{"formula": "LiAgBa2Te2F2", "sg": "No. 115", "xc": "DFT (PBEsol)", "incompressibility [GPa]": 45}
{"formula": "CoIrAg14", "sg": "No. 65", "xc": "PET-OMat-S (machine-learned potential)", "incompressibility [GPa]": 98}
{"formula": "NaLi2AgI4", "sg": "Aem2", "xc": "PET-MAD-S 1.6+D3(BJ) (machine-learned potential)", "incompressibility [GPa]": 17}
{"formula": "V4CrRu3", "sg": "No. 123", "xc": "PET-OMat-S (machine-learned potential)", "incompressibility [GPa]": 233}
{"formula": "SbI3", "sg": "No. 162", "xc": "DFT-LDA", "incompressibility [GPa]": 13}
{"formula": "In4AlAs5", "sg": "No. 8", "xc": "PET-OMat-S (machine-learned potential)", "incompressibility [GPa]": 51}
{"formula": "SrAg2AlSe4", "sg": "I222", "xc": "PET-OMat-S (machine-learned potential)", "incompressibility [GPa]": 43}
{"formula": "Lu6Se5", "sg": "No. 12", "xc": "r2SCAN meta-GGA", "incompressibility [GPa]": 80}
{"formula": "Hf4Ni3Zn", "sg": "P4/mmm", "xc": "r2SCAN meta-GGA", "incompressibility [GPa]": 150}
{"formula": "Mn5Ge", "sg": "No. 189", "xc": "MACE-MPA-0 (machine-learned potential)", "incompressibility [GPa]": 140}
{"formula": "ZrTlAl2", "sg": "No. 123", "xc": "DFT (PBEsol)", "incompressibility [GPa]": 93}
{"formula": "Y2ZnAl", "sg": "No. 123", "xc": "r2SCAN meta-GGA", "incompressibility [GPa]": 67}
{"formula": "CuNi2InSb", "sg": "No. 156", "xc": "r2SCAN meta-GGA", "incompressibility [GPa]": 127}
{"formula": "CaAuZn3", "sg": "No. 107", "xc": "PET-OMat-S (machine-learned potential)", "incompressibility [GPa]": 59}
{"formula": "Mg2ScTiIr2Zn2", "sg": "No. 115", "case": "lattice fixed to that of Mg2TiVIr2Zn2", "xc": "r2SCAN meta-GGA", "incompressibility [GPa]": 175}
{"formula": "ScTiNi4Al2", "sg": "No. 187", "xc": "SevenNet-l3i5 (machine-learned potential)", "incompressibility [GPa]": 152}